Computed values

r2SCAN run on low-density amorphous InGaZnO4 (5.53 g/cm³), O atom (bonded to 3 Ga and 1 Zn; 3.69 Å from the defect) at interstitial H (charge -1; as H on metal; nearest metals Zn at 1.6 Å, Zn at 1.7 Å, In at 3.2 Å, In at 3.4 Å and Zn at 3.4 Å) (remark: not checked against measurements; a learned potential made the glass; usually not the lowest form at this charge; without the cell's charged background, about 0.2 eV higher per unit of positive charge; with the core hole its sign may differ) finished: initial-state O 1s core-level binding energy shift relative to the O average in the defect-free film = -0.48 eV, initial-state chemical shift of the O 1s XPS binding energy from the same atom's defect-free value = 0.16 eV